Compound  System  Theory  Remark  Cluster binding energy per atom with respect to atoms in vacuum (> 0 if bound) [eV]
2-atom Mn cluster on the clean buckled-dimer Si(100)-p(2×2) surface  most stable structure located, not reacted with the substrate  r2SCAN+rVV10  this method missed its lab check  3.11